Si: silicon with 1 C and 2 Si added, structure 5b0747 by PBEsol → relative energy (starting structure = 0) 1.08 eV